Calculated properties

| Compound | System | Theory | Remark | Reaction entropy at 298 K and 1 bar [J/(mol K)] | Zero-point contribution to the reaction enthalpy [kJ/mol] |
|---|---|---|---|---|---|
| gas-phase ligand exchange Rh(EtCp)(cod) + Al(CH3)3 → Rh(CH3)(cod) + Al(EtCp)(CH3)2 | cod: 1,5-cyclooctadiene | ωB97X-D3(BJ) | - | 22.9 | -0.5 |
| gas-phase abstraction Pt(CH3)3Cp + O → Pt(CH2)(CH3)2Cp + OH | - | ωB97X-D3(BJ) | - | 29.8 | -14.8 |
| the gas-phase ligand exchange Ni(tmeda)Cl2 + Al(C2H5)3 → Ni(tmeda)(C2H5)Cl + Al(C2H5)2Cl | tmeda: tetramethylethylenediamine | ωB97X-D3(BJ) | a ground state's spin is unsure | 3.7 | -0.2 |
| gas-phase reaction CoCp2 + Si(OH)4 → Co(OSi(OH)3)Cp + CpH | second reactant: a molecular model of a silanol, in a model with no Si-H; surface modeled: silica | ωB97X-D3(BJ) | the new group bends back onto the metal, which a surface may not allow | 30.3 | 0.3 |